ScSbSe2Te, sheet, +0.5% biaxial strain in its plane | DFT-PBEsol (remark: doubtful) | ionisation energy: 4.72 eV
YAlO3 in Pnma | DFT-PBE | cell length a: 5.383 Å | b: 7.439 Å | cell length c: 5.213 Å | ρ<sub>calc</sub>: 5.215 g/cm^3 | average nearest-neighbor distance: 1.989 Å | shortest Al–X distance (X any atom): 1.920 Å [measured: a = 3.68 Å (perovskite, cubic or pseudocubic cell, on the paper's own axes), density 5.35 g/cm³ (orthorhombic perovskite)]
B1 Ga2 In1 N4 in No. 156, under 4 GPa | DFT (r2SCAN) | hole effective mass (harmonic mean over directions): 0.520 m_e
niobium molybdenum sulfide (NbMoS<sub>4</sub>), two-dimensional crystal | WC | work function Φ: 6.10 eV
gallium aluminum antimonide (Ga<sub>2</sub>AlSb<sub>3</sub>) in No. 8, Imm2 ordering | PET-MAD-S 1.6+D3(BJ) (machine-learned potential) | atomic volume: 28.6 A^3/atom
indium gallium aluminum oxide (In<sub>2</sub>GaAlO<sub>6</sub>) in No. 8 | PBE+D3 (remark: doubtful) | hole effective mass (harmonic mean over directions): 2.072 m_e
ScInTe3, sheet | DFT-PBE | calculated E<sub>g</sub>^dir: 0.523 eV
tungsten ruthenium nitride (WRuN<sub>2</sub>) in No. 156 | DFT-PBEsol | ΔH<sub>f</sub>: 0.06 eV/atom